Simulation summary

| Crystal | Case | Method | Remark | Result |
|---|---|---|---|---|
| amorphous In-Ga mixed oxide with a molar In-to-Ga ratio of 1:1 | H atom (neighbours Ga at 1.58 Å (which has 3 O), In at 2.02 Å (5 O); nearest O at 2.51 and 2.64 Å) at an O vacancy holding one H (charge -1; as H on metal; the missing O was bonded to 3 In and 1 Ga; nearest metals In at 2.0 Å, Ga at 2.1 Å, In at 2.2 Å, In at 2.4 Å and Ga at 3.2 Å) | LAK on r2SCAN geometries | such values missed their lab check, which had only other elements; a learned potential made the glass; it may ionize in a larger cell; metals trap two of the electrons, and in HSE06 such forms are almost never as stable as charge +1 | C_Q(²H) 0.097 MHz; η (EFG) 0.05 |
| bare W(110) | surface W atom (bonded to 10 W, and to 2 N of the adsorbate; level with the adsorbate-free surface's top heavy atom; one of 2 alike) beside reacted N2O (split into N2 (on W) and O (on W)), coverage 0.88 per nm² | PBEsol ΔSCF on r2SCAN+rVV10 geometries | its lab check passed, but had no case like this; other products may be lower | W 4f7/2 BE (vs. E_F, one-point calibration to experiment) 31.46 eV; W 4f7/2 core-level shift with respect to the substrate line 0.06 eV |
| reaction Ti(CH3CH(CH3)O)(CH3C(CH3)O)* → Ti(CH3CH(CH3)O)* + CH3C(CH3)O* on Si-terminated C49-TiSi2(021) (axes a < c < b) | - | RPBE//rev-vdW-DF2 | the surface itself rearranges | transition-state energy relative to the adsorbed reactant 0.97 eV |
| the reaction Co(acac)* + H* → Co* + Hacac* on Co/Si-terminated CoSi(100) | Hacac: acetylacetone (enol), acac: acetylacetonate | optB88-vdW//rev-vdW-DF2 | the same calculation in rev-vdW-DF2 missed its lab check; the saddle is only one stage's, and another may be higher; DFT didn't follow the whole path | energy barrier measured from the isolated adsorbed reactants 1.81 eV |